First-principles data

At the r²SCAN+rVV10 level, a surface O atom (bonded to H and Al, and to W of the adsorbate; donating 2 H bonds to O; 0.3 Å above the adsorbate-free surface's top heavy atom) beside intact adsorbed WOF4 on hydroxylated (0001) surface of α-Al2O3 with a bridging OH density of 15.3 nm⁻² (coverage 0.73 per nm²) shows an internuclear distance of the oxygen-hydrogen bond of 0.99 Å, an internuclear distance of the oxygen-aluminum bond of 1.92 Å, a length of the O-W bond to the adsorbed species of 2.29 Å and a minimum hydrogen–acceptor distance in hydrogen bonds donated to oxygen of 1.99 Å. At the r2SCAN meta-GGA level, a (311)-oriented Si surface (Fd-3m, no. 227) (18.0 Å slab, relaxed in the 1×1 cell, cut between atomic planes 0.41 Å apart) (remark: on a k-mesh that may miss the band edges) shows a calculated energy gap of the slab with surface states taken into account of 0.00 eV. At the rev-vdW-DF2 level, the reaction cyclo[CCHCHCHCH]* → cyclo[CCCHCHCH]* + H* on Ni/Si-terminated NiSi(111) precovered with 13.0 Si per nm² (1.16 nm² cell) shows a length of the breaking C-H bond in the transition state of 1.57 Å, an abs(ν_imag) at the TS, rigid slab of 1309 cm^-1, a transition-state net Bader charge of the adsorbate of -1.83 e and a ZPE correction to E_a,fwd of -0.19 eV. According to DD-PBE0 on r²SCAN geometries, an excess Co atom dissolved in porous OSG (SiCOH) at two methyl groups per three Si (charge 0, mean over cells' lowest sites) (remark: not checked against measurements; the glass is a bond-switching model; this method may prefer other sites) has a solution energy referenced to the isolated Co atom of -0.05 eV. According to r²SCAN+rVV10 on rev-vdW-DF2 geometries, an ordered monolayer of the thiol C18H38S (R-SH → RS* + H*, R = octadecyl, H* on a surface anion) on adsorbate-free AlN(10-10) (2.59 molecules per nm², 2 per cell) (remark: not checked against measurements) has a SAM formation energy per molecule vs the unfunctionalized surface and gas-phase precursor (negative if exothermic) of -4.62 eV. According to PBEsol + Landauer transport, an C atom in an interstitial site of the asymmetric 70° (10 -6 -4 1)/(8 -6 -2 -9) GB in hcp Ru (site ranked 89 of 94 from the most stable by a learned potential, 0.99 solute atoms per nm²) (remark: the same calculation in r2SCAN missed its lab check on pure metals' clean boundaries) has a solute-induced increase in specific grain boundary resistance of 0.085 fΩ m², an AR of 0.848 fΩ m², an average probability that an electron coming from the (10 -6 -4 1) grain is reflected of 54.3 %, an average probability that an electron coming from the (8 -6 -2 -9) grain is reflected of 59.9 % and a Landauer conductance per unit cross-sectional area of 0.6737 ×10¹⁵ S/m². According to LDA on r²SCAN+rVV10 geometries, an unsupported (011) nanosheet comprising 8 cationic layers of m-HfO2 (P21/c) (with 1 HCl taken up on each face per 37 Å² cell) (remark: not checked against measurements) has a surface energy per unit area (mean of both faces, relative to the crystal and free HCl at 0 K) of 0.59 J/m^2, a formation energy relative to monoclinic P21/c bulk and gas-phase HCl at 0 K of 170.6 meV per cation and an average adsorption energy E_ads per HCl molecule, referenced to the clean slab (negative if favourable) of -2.898 eV. According to optB88-vdW//rev-vdW-DF2, the reaction Ir(acac)(CO)2* + O* → Ir(CH3C(O)CC(CH3)O)(CO)2* + OH* on Ir(211) (acac: acetylacetonate) (remark: this method puts whole depositions too far uphill) has a reaction energy with each species adsorbed separately of -0.12 eV.